| Formula | Space group | Method | Volume [Å³ per atom] |
|---|---|---|---|
| KSe2Tb | R-3m | PBE | 29.8 |
| AgAsNa | Cmcm | r2SCAN | 21.5 |